With DFT (PBE), we obtain for Be4 Mg2 N3 P1 (Cm) (remark: doubtful: it includes the strain energy of another functional's geometry) a MgBe₂N₂–MgBe₂P₂ mixing energy (P-3m1 endmembers as reference) of 191.3 meV/atom.